Computed values

| crystal | symmetry | case | method | remark | result |
|---|---|---|---|---|---|
| iridium diphosphide (IrP$_2$) | P2$_1$/c | Ni$_{\mathrm{Ir}}$ defect, 1 out of 12 | GGA-PBEsol | - | ΔE$_{sub}$ 1.68 eV |
| CuPd$_2$Fe | I4/mmm | - | EAM (force field) | - | Voigt–Reuss–Hill shear modulus 46.11 GPa; Young's modulus (Voigt–Reuss–Hill average) 126.4 GPa; single-crystal elastic constant C11 204.2 GPa; single-crystal elastic constant C12 141.2 GPa; single-crystal elastic constant C13 149.8 GPa; single-crystal elastic constant C33 176.9 GPa |
| SnSi9 | I-4 | neutral Sn interstitial, 30-atom cell, Sn-rich | HSE | doubtful: it includes the strain energy of another functional's geometry | formation energy 4.81 eV |
| RbMgBi | P4/nmm | (100) surface, 4.9 Å film | GGA-PBEsol | - | E$_{surf}$ 0.36 J m⁻² |